Computed values

Within SevenNet-l3i5 (machine-learned potential), intermetallic Ti<sub>3</sub>Ni<sub>5</sub> (#123) is found to have a lowest zone-center optical phonon frequency (negative if imaginary) of 76.47 1/cm.
Within MACE-MPA-0 (machine-learned potential), intermetallic Ag<sub>4</sub>CuIn (#156) is found to have a lowest zone-center optical phonon frequency (negative if imaginary) of 34.89 1/cm.